RPBE on r2SCAN geometries gives one impact of a neutral 50 eV Ar atom on H-passivated 2×1 Si(100) surface with each dimer atom capped by a single H (normal incidence aimed 0.35 Å from H and 0.28 Å from Si, the first 1.4 Å above the top and the second at the top, slab at 0 K) (remark: not checked against measurements; not converged with the k-mesh; one trajectory, not a mean) a permanent energy change of the relaxed substrate and any sputtered or scattered species at rest, referenced to the unbombarded substrate and free projectile of 8.69 eV.
RPBE on r2SCAN geometries predicts that one impact of a neutral 50 eV Ar atom on m-HfO<sub>2</sub>(-111) fluorinated to 18.3 F atoms/nm² (incident along the normal, on a line that passes 1.88 Å from F 1.8 Å above the top and 1.18 Å from F 1.2 Å above the top, slab at 0 K) (remark: not checked against measurements; one trajectory, not a mean) has a permanent energy change of the relaxed substrate and any sputtered or scattered species at rest, referenced to the unbombarded substrate and free projectile of 5.67 eV.